Simulation summary

Within DFT-HSE06, Zn on Al's site next to interstitial H in wurtzite AlN (P63mc) (charge -1, spin 1/2, about Cs symmetry, nucleus: Al with 4 N at 1.84 to 1.91 Å, 3.9 Å from the atom with the most spin, mean of 2 alike) (remark: this charge is never the stable one; the isotropic part lacks core polarization) is found to have an a_iso(²⁷Al) of 38.1 MHz and a ²⁷Al anisotropic hyperfine constant b (A∥ = a + 2b) of 3.50 MHz.

Within DFT-r2SCAN, Ta diffusion by exchange with a vacancy in hexagonal ZrB2 (zirconium diboride) (P6/mmm) (replacing zirconium, with a zirconium-site vacancy as its partner) (remark: this method missed its lab check; may not be converged with the cell's size) is found to have a diffusion activation energy at constant vacancy concentration of 6.57 eV.

The reaction Zn-O-H* + Zr(NMe2)4 → Zn-O-Zr(NMe2)3* + HNMe2 (next cycle's ligand exchange; following O-H* + ZnMe2 → O-ZnMe* + CH4 and then O-ZnMe* + H2O → O-Zn(OH)* + CH4; the grafted Zn is bonded to one O and one OH of the surface) on α-cristobalite SiO2(101) with 4.9 single silanols per nm² (1.63 nm² cell) was studied in RPBE//r2SCAN+rVV10 (remark: not checked against measurements), where its E(pre-reaction complex) − E(surface) − E(gas-phase reactant) equals 0.00 eV, its ΔE_rxn (separated reactants → separated products) equals -0.97 eV, its reaction energy ΔE from non-interacting reactants to adsorbed products, desorption not included equals -1.23 eV and its desorption energy E_des of the gaseous product equals 0.26 eV.

Within PBEsol (partly with r2SCAN force constants) + T-matrix and Boltzmann transport, interstitial Si in beta-Ga2O3 (C2/m) (charge +4, no free-carrier scattering, 1e20 defects/cm³, averaged over directions) (remark: the same calculation in r2SCAN missed its lab check on dopants that give free carriers; the defect's scattering is probably a little low; probably a little high, from the phonon mesh; rough, as a distortion around the defect is nearly unstable) is found to have a phonon thermal conductivity degradation (T = 300 K) of 49 % and an excess thermal resistivity at 300 K of 58 m K/kW.